Simulation summary

| Crystal | Case | Theory | Remark | Result |
|---|---|---|---|---|
| amorphous Al2O3 surface with OH at an areal density of 7.2 nm⁻² | surface O atom (bonded to 2 Al, and to N of the adsorbate; 2.4 Å below the adsorbate-free surface's top heavy atom) beside intact adsorbed NH, adsorbed at an areal density of 0.90/nm² | HSE06 ΔSCF on r²SCAN+rVV10 geometries | one small patch, and a learned potential made the glass; the surface is metastable, as it has a lower form; at best metastable, as a reacted form is lower; a bond of the surface opens | core-level O 1s binding energy (from the vacuum level of the adsorbate-free surface, calibrated to one measured line) 537.73 eV; core-level O 1s binding-energy shift (relative to the substrate's own line) 1.74 eV |
| amorphous SiO2 surface with OH at an areal density of 4.1 nm⁻² | surface O atom (bonded to H and Si, and to Zr of the adsorbate; donating an H bond to O; 1.3 Å below the adsorbate-free surface's top heavy atom; one of 2 alike) beside intact adsorbed ZrCl4, adsorbed at an areal density of 0.69/nm² | PBEsol ΔSCF on r²SCAN+rVV10 geometries | its lab check passed, but had no case like this; one small patch, and a learned potential made the glass; the surface is metastable, as it has a lower form | core-level O 1s binding energy (from the vacuum level of the adsorbate-free surface, calibrated to one measured line) 538.83 eV; core-level O 1s binding-energy shift (relative to the substrate's own line) 0.67 eV |
| TiN(001)/m-HfO2(010)/TiN(001) stack with 7.5 extra O atoms per nm² | O atom (bonded to 1 Ti at 1.95 Å and 2 Hf at 2.13 to 2.17 Å; 1.6 Å from the defect's centre; 1.9 Å into the monoclinic HfO2(010) from the electrode's outer plane) at an O vacancy (2.1 Å into the monoclinic HfO2(010) from the electrode's outer plane) in a stack | LAK ΔSCF on r²SCAN geometries | atoms' shifts narrowly missed their lab check; one small model of the interface; includes a wider rearrangement of the stack; the oxide's binding energies are probably too high | core-level O 1s binding energy (from the Fermi level, calibrated to one measured line) 530.58 eV |
| gaseous methanesulfonic acid (MeSO3H) | O atom (bonded to S; one of 2 alike), isolated molecule | PBEsol ΔSCF on r²SCAN+rVV10 geometries | - | core-level O 1s binding energy (from the vacuum level, calibrated to one measured line) 538.47 eV; core-level O 1s binding-energy shift (relative to O bonded to 2 H in gaseous H2O) -1.43 eV |
| clean m-HfO2(001) | surface O atom (bonded to 4 Hf; 2.0 Å below the surface's top heavy atom; one of 4 alike) | PBEsol ΔSCF on r²SCAN+rVV10 geometries | its lab check passed, but had no case like this; the surface is metastable, as it has a lower form | core-level O 1s binding energy (from the vacuum level, calibrated to one measured line) 536.48 eV; core-level O 1s binding-energy shift (relative to the substrate's own line) 0.29 eV |
| pristine C54 TiSi2(001) | O atom (bonded to Si and Ti of the surface) of adsorbed atomic O, adsorbed at an areal density of 0.64/nm² | PBEsol ΔSCF on r²SCAN+rVV10 geometries | its lab check passed, but had no case like this; the thin slab distorts; the surface is metastable, as it has a lower form | core-level O 1s binding energy (from the Fermi level, calibrated to one measured line) 530.07 eV |
| Si3N4/Si(001) interface | added O atom (bonded to 2 Si at 1.61 to 1.64 Å with an angle of 127°; 0.6 Å into the amorphous Si3N4 from the interface) at an N dangling bond (backed by two Si) with O in place of the N (charge 0; 0.6 Å into the amorphous Si3N4 from the interface) in a stack | r²SCAN ΔSCF on HSE06 geometries | atoms' shifts narrowly missed their lab check; one small model of the interface | core-level O 1s binding energy (from the valence band maximum of Si, calibrated to one measured line) 531.85 eV |
| hydroxylated wurtzite ZnO(0001) surface with 5.6 OH per nm² in bridge sites | surface O atom (bonded to 3 Zn, and to Zn of the adsorbate; level with the adsorbate-free surface's top heavy atom) beside the adsorbed product of the step O-ZnEt* + O3 → O-Zn(CH2CH2-OOOH)* (earlier: ZnEt2 binds at O-H and loses Et as C2H6), adsorbed at an areal density of 0.92/nm² | PBEsol ΔSCF on r²SCAN+rVV10 geometries | its lab check passed, but had no case like this; the slab has an unscreened polarization field; the slab's own field lowers the top's lines by roughly 0.2 eV against the substrate's; the product may have lower forms | core-level O 1s binding energy (from the vacuum level of the adsorbate-free surface, calibrated to one measured line) 532.91 eV; core-level O 1s binding-energy shift (relative to the substrate's own line) -0.61 eV |
| H-terminated Si(100)-(2×1) (one H per dimer atom) | O atom (in O3Ru; bonded to Ru, and to 2 Si of the surface; one of 2 alike) of reacted RuO4 (split into O2Ru (on Si) and 2 × O (on Si)), adsorbed at an areal density of 0.85/nm² | HSE06 ΔSCF on r²SCAN+rVV10 geometries | its lab check passed, but had no case like this; other products may be lower | core-level O 1s binding energy (from the vacuum level of the adsorbate-free surface, calibrated to one measured line) 536.19 eV |
| (0001)-oriented 4H-SiC with a single OH attached to every outermost silicon atom | surface O atom (bonded to H and Si, and to O of the adsorbate; donating an H bond to O; level with the adsorbate-free surface's top heavy atom) beside adsorbed atomic O, adsorbed at an areal density of 1.02/nm² | HSE06 ΔSCF on r²SCAN+rVV10 geometries | an idealized termination; at best metastable, as a reacted form is lower; less sure, as electrons probably drifted into a level that the hole pulls down | core-level O 1s binding energy (from the vacuum level of the adsorbate-free surface, calibrated to one measured line) 539.40 eV |
| β-Si3N4(0001) surface with 6.0 NH2 and 6.0 NH groups per nm² | O atom (in C13H17HfO; bonded to C and Hf; accepting an H bond from N) of the adsorbed product of the step N-H* + Hf(MeCp)2Me(OMe) → N-Hf(MeCp)2(OMe)* + CH4, adsorbed at an areal density of 0.67/nm² | r²SCAN ΔSCF on r²SCAN+rVV10 geometries | its lab check passed, but had no case like this; the product may have lower forms | core-level O 1s binding energy (from the vacuum level of the adsorbate-free surface, calibrated to one measured line) 535.59 eV |
| bare, unpassivated (100) MgO | surface O atom (bonded to H and 5 Mg; donating 2 H bonds to O; 0.2 Å above the adsorbate-free surface's top heavy atom) beside reacted acetylacetone (enol) (split into C5H7O2 (on Mg) and H (on O)), adsorbed at an areal density of 0.71/nm² | HSE06 ΔSCF on r²SCAN+rVV10 geometries | other products may be lower | core-level O 1s binding energy (from the vacuum level of the adsorbate-free surface, calibrated to one measured line) 536.10 eV; core-level O 1s binding-energy shift (relative to the substrate's own line) 2.40 eV |
| bare, unpassivated (10-10) AlN | O atom (in ClMoO2; bonded to Mo, and to Al of the surface) of the adsorbed product of the step MoO2Cl2 → MoO2Cl* + Cl*, adsorbed at an areal density of 1.08/nm² | HSE06 ΔSCF on r²SCAN+rVV10 geometries | its lab check passed, but had no case like this; the product may have lower forms | core-level O 1s binding energy (from the vacuum level of the adsorbate-free surface, calibrated to one measured line) 535.63 eV |
| gaseous methoxytrimethylsilane (SiMe3(OMe)) | O atom (bonded to C and Si), isolated molecule | RPBE ΔSCF on r²SCAN+rVV10 geometries | - | core-level O 1s binding energy (from the vacuum level, calibrated to one measured line) 537.50 eV; core-level O 1s binding-energy shift (relative to O bonded to 2 H in gaseous H2O) -2.40 eV |
| amorphous InGaZnO4 with 6.9 OH per nm² | O atom (in CH3O; bonded to C, and to Ga of the surface; accepting an H bond from O) of reacted MeOH (split into CH3O (on Ga) and H (on O)), coverage 0.86 per nm² | PBEsol ΔSCF on r²SCAN+rVV10 geometries | its lab check passed, but had no case like this; one small patch, and a learned potential made the glass; the surface is metastable, as it has a lower form; other products may be lower | core-level O 1s binding energy (from the vacuum level of the adsorbate-free surface, calibrated to one measured line) 536.09 eV; core-level O 1s binding-energy shift (relative to the substrate's own line) 1.44 eV |
| bare, unpassivated (110) RuAl | O atom (bonded to C, and to Al and Ru of the surface) of intact adsorbed EtCOOH, adsorbed at an areal density of 1.00/nm² | RPBE ΔSCF on r²SCAN+rVV10 geometries | its lab check passed, but had no case like this | core-level O 1s binding energy (from the Fermi level, calibrated to one measured line) 531.37 eV |
| clean NiSi(010) slab (Miller indices referred to the Pnma cell with b shortest) | O atom (bonded to C, and to Si of the surface) of intact adsorbed acetic acid, adsorbed at an areal density of 0.89/nm² | r²SCAN ΔSCF on r²SCAN+rVV10 geometries | its lab check passed, but had no case like this; the thin slab distorts; the surface is metastable, as it has a lower form; at best metastable, as a reacted form is lower | core-level O 1s binding energy (from the Fermi level, calibrated to one measured line) 531.61 eV |
| (111)-oriented CoSi2 with a bare surface ending in the atomic planes Si, Co, Si | O atom (bonded to 2 Si of the surface) of reacted N2O (split into N2 (on Co) and O (on Si)), adsorbed at an areal density of 0.91/nm² | RPBE ΔSCF on r²SCAN+rVV10 geometries | its lab check passed, but had no case like this; other products may be lower | core-level O 1s binding energy (from the Fermi level, calibrated to one measured line) 530.30 eV |
| Ir(111), with a quarter layer of O in fcc hollows (2×2) | surface O atom (bonded to H, and to B of the adsorbate; 1.6 Å above the adsorbate-free surface's top heavy atom) beside reacted BH3 (split into B (on Ir and O), 2 × H (on Ir) and OH (with O from the slab, with no bond to the surface)), coverage 0.98 per nm² | PBEsol ΔSCF on r²SCAN+rVV10 geometries | its lab check passed, but had no case like this; other products may be lower | core-level O 1s binding energy (from the Fermi level, calibrated to one measured line) 531.93 eV |
| gaseous butylphosphonic acid (BuPO3H2) | O atom (bonded to P), free molecule | RPBE ΔSCF on r²SCAN+rVV10 geometries | - | core-level O 1s binding energy (from the vacuum level, calibrated to one measured line) 536.61 eV; core-level O 1s binding-energy shift (relative to O bonded to 2 H in gaseous H2O) -3.29 eV |
| clean cubic TaN(100) in a distorted geometry | O atom (in OH; bonded to H, and to Ta of the surface; donating an H bond to O; one of 2 alike) of reacted H2O2 (split into 2 × OH (on Ta)), adsorbed at an areal density of 0.65/nm² | PBEsol ΔSCF on r²SCAN+rVV10 geometries | its lab check passed, but had no case like this; the thin slab distorts; the surface is metastable, as it has a lower form; the slab is probably too thin, so it may be 0.4 eV off; other products may be lower | core-level O 1s binding energy (from the Fermi level, calibrated to one measured line) 530.98 eV |
| clean Mo(110) | O atom (bonded to C, and to Mo of the surface) of intact adsorbed benzaldehyde, adsorbed at an areal density of 0.89/nm² | r²SCAN ΔSCF on r²SCAN+rVV10 geometries | its lab check passed, but had no case like this | core-level O 1s binding energy (from the Fermi level, calibrated to one measured line) 530.93 eV |
| gaseous tris(acetylacetonato)iridium (Ir(acac)3) | O atom (bonded to C and Ir; one of 6 alike), free molecule | PBEsol ΔSCF on r²SCAN+rVV10 geometries | its lab check passed, but lacked some of these elements | core-level O 1s binding energy (from the vacuum level, calibrated to one measured line) 537.11 eV; core-level O 1s binding-energy shift (relative to O bonded to 2 H in gaseous H2O) -2.79 eV |
| GaN(0001), with OH on three in four of the top Ga atoms and H2O on the rest | surface O atom (bonded to H and Ga, and to Hf of the adsorbate; donating an H bond to O; level with the adsorbate-free surface's top heavy atom; one of 3 alike) beside the adsorbed product of the step O-H* + HfCl4 → O-HfCl3* + HCl, coverage 0.95 per nm² | PBEsol ΔSCF on r²SCAN+rVV10 geometries | its lab check passed, but had no case like this; the slab has an unscreened polarization field; the surface is metastable, as it has a lower form; the slab's own field lowers the top's lines by roughly 0.2 eV against the substrate's; the product may have lower forms | core-level O 1s binding energy (from the vacuum level of the adsorbate-free surface, calibrated to one measured line) 536.73 eV |